Simulation summary

trigonal In$_2$Ga$_3$YN$_6$ (P3m1, #156), ε$_{biax}$ = +1.5% in the (0001) plane | GGA-PBEsol | volume 14 Å^3/atom
trigonal W$_2$Mo$_2$Se$_7$Te (P3m1, #156) | DFT-LDA | calculated E$_g$^dir 1.319 eV
tetragonal Ba$_2$RuNbO$_6$ (P4/mmm, #123), ε$_{biax}$ = +0.8% in the (110) plane | GGA-PBE | strain along the (110) plane normal -0.543 %
orthorhombic niobia (Nb$_2$O$_5$) (Pmmn, #59), ε$_{biax}$ = +2.4% in the (001) plane | SevenNet-l3i5 (machine-learned potential) | ΔE vs. the undeformed cell 19.66 meV atom⁻¹ | average in-plane stress (tensile positive) 8.765 GPa
orthorhombic B$_4$N$_3$P (Imm2, #44) | HSE06@PBE | calculated E$_{gap}$ 1.4 eV
tetragonal ordered Sc$_{0.8}$Ga$_{0.2}$N (I4/mmm, #139), with the lattice vectors of Sc$_4$InN$_5$ | r2SCAN meta-GGA | calculated E$_{gap}$ 0.6 eV
NiAs-type CrSb (P63/mmc), at 7.5 GPa | DFT-LDA (remark: doubtful) | mean Fermi velocity ⟨v$_F$⟩ 3.094 10⁵ m/s
orthorhombic PtPd$_3$Ni$_2$Si$_3$ (Amm2, #38), +1% [001] uniaxial strain | GGA-PBEsol | volume 13 Å^3/atom
MgZnO2 (P3m1), -2.25% uniaxial strain along [11-20], other dimensions held | rigid-ion Morse (force field) | ΔE vs. the undeformed cell 3.690 meV atom⁻¹ | axial stress under uniaxial loading (tensile positive) -4.498 GPa
trigonal ordered Ge$_{0.75}$Si$_{0.25}$ (P3m1, #156), strained +5.4% in shear between [1$\bar{1}$00] and [0001] | PET-OMAD-S (machine-learned potential) | ΔE vs. the undeformed cell 7.834 meV atom⁻¹ | stress in shear 2.071 GPa
rhombohedral Al$_4$Zr$_2$C$_5$ (R$\bar{3}$m, #166), ε$_{biax}$ = -0.75% in the (0001) plane | PET-MAD-S 1.6 (machine-learned potential) | ΔE vs. the undeformed cell 1.944 meV atom⁻¹ | average in-plane stress (tensile positive) -3.492 GPa
tetragonal Mg$_2$PdZn (P4/mmm, #123), -1% [110] uniaxial strain | GGA-PBE | volume 17 Å^3/atom
hexagonal ZrSiC$_2$ (P6$_3$mc, #186) | GW (G₀W₀@PBEsol) | calculated E$_{gap}$ 1.1 eV
scheelite thorium orthogermanate, ε$_{biax}$ = +1.5% in the (001) plane | r2SCAN meta-GGA | ε$_s$ 19
Ni5Zn4Ga (P4/m), -2.4% uniaxial strain along [001] | GGA-PBE | near-Fermi-level density of states (DOS, window half-width ≈ 0.2 eV) 0.465 states/eV per atom | ΔE vs. the undeformed cell 2.002 meV atom⁻¹ | axial stress under uniaxial loading (tensile positive) -2.491 GPa
monoclinic PtCo$_2$NiSi$_4$ (Pm, #6) | GGA-PBEsol | calculated E$_{gap}$ 0.0 eV